α-cristobalite SiO2(101) with 4.9 single silanols per nm², band of the antisymmetric C-H stretch of CH2 bonded to C and Ru (2 modes per cell) at the reacting site after the step O-H* + Ru(EtCp)(dmpd) → O-Ru(dmpd)* + EtCpH (dmpd = 2,4-dimethylpentadienyl), 1.6 nm² cell
functional: rev-vdW-DF2
remark: the product may have lower forms
mean internuclear distance r of the bonds taking part in the stretch: 1.096 Å